Calculated properties

| formula | symmetry | system | theory | remark | result |
|---|---|---|---|---|---|
| CuIn4GaO8 | F-43m | - | r2SCAN | - | density 6.683 g cm⁻³; nearest-neighbor distance averaged over all atoms 2.046 Å; lattice parameter a 8.947 Å; ⟨d⟩ from the Ga site to its 4 NNs 1.951 Å |
| tetragonal NiMnTa2 | P4/mmm | - | r2SCAN | - | ΔHf -0.1 eV/atom |
| WC2 | R-3m | - | r2SCAN | - | ΔHf 1.1 eV/atom |
| orthorhombic FeIr2Nb | Cmcm | - | r2SCAN | doubtful: it includes the strain energy of another functional's geometry | ΔHf -0.4 eV/atom |
| monoclinic C8H6Te2 | P2_1/c | - | r2SCAN+D4 | - | ε(0) 4 |
| SrCa3O4 | Pm-3m | - | rSCAN | - | calculated band-gap energy 3.9 eV |
| monoclinic SnHfSe2Te2 | C2/m | - | PET-MAD-S 1.6 (machine-learned potential) | doubtful: it includes the strain energy of another functional's geometry | ΔHf -0.7 eV/atom |
| InB5P3As3 | Cm | - | SevenNet-0 (machine-learned potential) | - | Debye temperature ΘD from the average sound velocity 374.8 K |
| tetragonal CClN | I4mm | P = 4 GPa | r2SCAN+D3(BJ) | - | calculated lowest direct band-gap energy E_dir 4.803 eV |
| cubic Sn3P4 | P-43m | - | revTPSS | - | electron effective mass m* 0.30 m_0 |
| triclinic PbSn3Au2Sr3 | P1 | Cm configuration, 67% heteroatomic pairs | HSEsol | - | calculated band-gap energy 0.0 eV |
| trigonal LuY2La3O9 | P3m1 | - | r2SCAN+rVV10 | - | calculated band-gap energy 3.8 eV |
| cubic PbCu2Dy | Fm-3m | - | HISS | - | calculated band-gap energy 0.0 eV |
| LaInTeSe | R3m | - | mTASK | - | electron effective mass m* 0.85 m_0 |
| SbSeBr | P3m1 | P3m1 order with 25% unlike pairs | rev-vdW-DF2 | - | near-Fermi-level density of states (DOS, window half-width ≈ 0.4 eV) 0.391 states/eV per atom; energy relative to the ordered P63mc structure 148.3 meV atom⁻¹ |
| orthorhombic TiYNO2 | I2_12_12_1 | - | DSH | - | calculated band-gap energy 2.9 eV |
| monoclinic CrMgF5 | C2/c | 90° spiral magnetic order | LDA | - | magnetization M 0.0 μB/atom |
| In3GaSb4 | I-42m | -2% uniaxial strain along [110] | HSE06 | - | calculated band-gap energy 0.3 eV |
| tetragonal Sn4CuPt3Ba2 | P-4m2 | P = 1.5 GPa | HSE06 | - | mean atomic volume 24 Å³/atom |
| monoclinic PdCoSi2 | P2_1 | - | r2SCAN | - | density 7.511 g cm⁻³; nearest-neighbor distance averaged over all atoms 2.380 Å; lattice parameter a 4.598 Å; unit cell dimension b 4.620 Å; unit cell dimension c 4.614 Å; conventional-cell β 91.95 deg |
| rhombohedral HfLu2MgO6 | R3 | - | MS0 | - | onset of the high-absorption region (α ≥ 10/μm) 5.593 eV; reflectance at 589 nm 11.68 %; index of refraction n for 589 nm light 2.038; k (589 nm) 0.000; index of refraction n for 193 nm light 2.649; k (193 nm) 0.924 |
| monoclinic SnLi2GeO4 | Cm | - | SevenNet-0 (machine-learned potential) | without LO-TO splitting | ω_max(Γ) 656 cm-1 |
| tetragonal Ru5AgCo4 | P4/mmm | - | PBEsol | doubtful | magnetization M 0.3 μB/atom |
| tetragonal Ga4Zn3Sr2Si | P-4m2 | (001) plane strained biaxially by +0.8% | PBEsol | doubtful | near-Fermi-level density of states (DOS, window half-width ≈ 0.2 eV) 0.276 states/eV per atom; ΔE vs. the undeformed cell 0.626 meV atom⁻¹ |